{"compound": "Hf₃ZnO", "space_group": "Cmcm, orthorhombic", "method": "r2SCAN", "shear modulus [GPa]": 89, "Young's modulus [GPa]": 226}
{"compound": "MgNiIn", "space_group": "F-43m, cubic", "method": "r2SCAN", "volume [Å³/atom]": 18.9}
{"compound": "ZnTa3S6", "space_group": "P63/mcm", "method": "PBEsol", "volume [Å³/atom]": 18.0}
{"compound": "InSbO₄", "space_group": "P2/c, monoclinic", "method": "the study of doping limits (r²SCAN, against HSE06's band edges)", "p-type doping limit above the valence-band top [eV]": 1.95, "n-type doping limit below the conduction-band bottom [eV]": -1.25}
{"compound": "GaRh₂O₆", "space_group": "P4₂/mnm, tetragonal", "system": "(110) facet", "method": "r2SCAN", "surface energy [J/m2]": 1.26}
{"compound": "AgZnGaSe₃", "space_group": "Cm, monoclinic", "method": "r²SCAN+rVV10", "energy of a vacancy of Se in a face [eV]": 1.86}
{"compound": "GaAlTe₂", "space_group": "R3m, rhombohedral", "method": "r²SCAN+rVV10", "volume [Å³/atom]": 30.7}
{"compound": "LaMnGe", "space_group": "P4/nmm, tetragonal", "method": "r2SCAN", "formation energy [eV/atom]": -0.68}